* CsCl-type RuTa, pressurized to 4.5 GPa: DFT-r2SCAN density of states within about 0.2 eV of the Fermi level 1.482 states/eV per atom, mean Fermi velocity 3.561 10⁵ m/s